- MgCdO2 (space group P4/mmm): DFT (PBEsol) K0 151 GPa
- Au2SnSb (space group P-6m2): vdW-DF2 (remark: without LO-TO splitting) maximum zone-center phonon frequency (no LO-TO splitting) 119 cm-1
- CsIBr2 (space group P63/mmc): DFT (PBEsol) computed bandgap energy 2.08 eV
- tetragonal HfWO4 (space group P-421m): DFT (r2SCAN) DOS near EF (about ±0.4 eV) 0.304 states/eV per atom
- orthorhombic Ba2HgAs2 (space group Cmc21): DFT (r2SCAN) atomic volume 32.9 A^3/atom
- HNiOF (space group R3m), spins tetrahedral: AM05 highest spin magnetic moment among all atomic sites 1.519 μ_B, relative energy E_rel (ferromagnetic start = 0) 17.16 meV per Ni atom
- tetragonal YbFeIn5 (space group P4/mmm): DFT (PBEsol) (remark: not the ground state) volumetric mass density 8.754 g/cm3, average nearest-neighbour interatomic distance 2.838 Å, a 4.537 Å, lattice parameter c 7.399 Å, mean distance d_avg of the 8 nearest atoms from the Fe site 2.697 Å
- tetragonal V2RhNi (space group P4/mmm): PET-OMat-S (machine-learned potential) softest optical mode frequency at q = 0 (negative if unstable) 118.1 cm-1
- triclinic C14H16Cl2N2O6 (space group P-1): r2SCAN+D3(BJ) (remark: doubtful) mh* (harmonic average over directions) 5.452 m_0
- hexagonal YTa7O19 (space group P-6c2), +1% biaxial strain in the (0001) plane: DFT (PBEsol) softest optical mode frequency at q = 0 (negative if unstable) 39.83 cm-1, average high-frequency dielectric constant 5.566, polarization-averaged long-wavelength refractive index 2.359, birefringence Δn (ne − no) 0.059
- orthorhombic HRhS2 (space group Pmn21): HLE16 computed bandgap energy 0.37 eV
- orthorhombic Eu2BiSb2 (space group Immm): DFT (PBEsol) maximum first-shell Bi–neighbour separation r_max 3.294 Å
- rhombohedral Cu3AuSn6 (space group R-3m): HSEsol computed bandgap energy 0.00 eV
- LaAuO3 (space group Pm-3m): DFT (PBEsol) (remark: without LO-TO splitting) maximum zone-center phonon frequency (no LO-TO splitting) 696 cm-1
- monoclinic NaLiScSbS4 (space group P2/m): DFT (LDA) (remark: doubtful: it includes the strain energy of another functional's geometry) E_form -1.33 eV atom⁻¹
- tetragonal CoPd4 (space group I4/mmm), spins 120° spiral: DFT (PBEsol) net magnetic moment μ 0.00 μ_B/atom
- orthorhombic Cu2MgCl4 (space group Ama2): BEEF-vdW (remark: doubtful: this method may have relaxed the cell to another structure than the given one) E_form -1.12 eV atom⁻¹
- C16H10ZnN4O2 (space group P-1): r2SCAN+D3(BJ) mh* (harmonic average over directions) 2.420 m_0
- α-Mg2C3, +1% biaxial strain in the (001) plane: r2SCANh computed bandgap energy 2.42 eV
- Mo4Ag (space group I4/m): DFT (LDA) DOS near EF (about ±0.2 eV) 0.966 states/eV per atom
- FeMnNi3 (space group Cmcm), at 2.5 GPa: PBEsol+DMFT computed bandgap energy 0.00 eV
- trigonal TiCo2IrSi5 (space group P3m1), +0.5% biaxial strain in the (0001) plane: DFT (r2SCAN) atomic volume 14.0 A^3/atom
- trigonal ordered In0.625Ga0.375Se0.875S0.125 (space group P3m1), +2.4% biaxial strain in the (0001) plane: HSE06+D3 computed bandgap energy 0.89 eV
- Pb3Sn2Se5 (space group I4/mmm), -0.5% biaxial strain in the (001) plane: DFT (r2SCAN) computed bandgap energy 0.00 eV